Compound, Space group, Theory, Result
BiSe₂, C2/m, "a learned potential, on a structure that the potential relaxed and DFT didn't", "V_MLIP (MLIP-relaxed geometry, not DFT-relaxed) 29.30 Å^3/atom; MLIP formation energy (MLIP-relaxed structure, no DFT relaxation) -0.166 eV per atom; ΔE_MLIP vs. competing phases (MLIP-relaxed, not DFT-relaxed) 99 meV per atom"
PbSnTe2, Fd-3m, r2SCAN+rVV10, total magnetic moment per atom 0.00 μB/atom